Task: estimate the r²SCAN+U result for KNp(AsO4)2 (C2/m).
Answer: nearest-neighbour bond length d(As–O) 1.62 angstrom, nearest-neighbour bond length d(Np–O) 2.06 angstrom and nearest-neighbour bond length d(K–O) 2.81 angstrom